compound; symmetry; functional; remark; magnetic moment [μB per atom]
CuPdTe4; P2/m; r2SCAN+rVV10; -; 0.00
Sr24HfGe7O40; Imm2; r2SCANh; -; 0.00
Ba2BiScO6; Fm-3m; DFT-r2SCAN; -; 0.00
Li3AuNb8O22; P1; r2SCANh; -; 0.00
Y6Ni2Cu; Immm; r2SCAN+rVV10; -; 0.00
Nd2NiRu; P21/m; DFT-r2SCAN; 4f moments left out; 0.00
MnAl2Si; P42/mnm; DFT-r2SCAN; -; 0.00
FeV16Si7O56; P-1; DFT-r2SCAN; the magnetic order is undecided; 0.05
BaMg24Zn7S32; P-43m; r2SCANh; -; 0.00
TbScS3; Pnma; DFT-r2SCAN; 4f moments left out; 0.00
BaHfN2; P4/nmm; r2SCANh; -; 0.00
Ca2Ir3Al9; Cmcm; DFT-r2SCAN; -; 0.00
Be15CoS16; I-43m; DFT-r2SCAN; the magnetic order is undecided; 0.09
GST-124 (GeSb2Te4); R3m; HSE06+D3; -; 0.00
ZnMoO4; P2/c; r2SCAN+rVV10; -; 0.00
ordered BeGe0.5Si0.5N2; Pc; DFT-HSE06; -; 0.00